Simulation summary

We ran r²SCAN on W2CrB2 [P4/mbm] and found that its incompressibility is 329 GPa.
We ran r²SCAN on Ag4Al5 [P-1] and found that its incompressibility is 99 GPa.
We ran r²SCAN on YPtIn₆ [P4/mmm] and found that its incompressibility is 69 GPa.
When CaIrSb₂ [P4/nmm] is calculated with r²SCAN, the incompressibility is 65 GPa.